First-principles data

Compound  Space group  System  Functional  Result
As2CaCs2Mg  P-4m2, tetragonal  -  vdW-DF3-opt1  lowest optical phonon at the zone centre (negative if imaginary) 54.14 cm⁻¹
HfS  P63/mmc, hexagonal  -  PBEsol  density of states within about 0.4 eV of the Fermi level 0.303 states/eV per atom; highest zone-centre vibration of the computed cell 346.6 cm⁻¹
HfRh9V2  P-3m1, trigonal  +1.6% biaxial strain in the (0001) plane  r2SCAN  lowest optical phonon at the zone centre (negative if imaginary) 73.28 cm⁻¹
AgCd2Fe  P4/mmm, tetragonal  +1% biaxial strain in the (001) plane  HSE12s  theoretical band gap 0.00 eV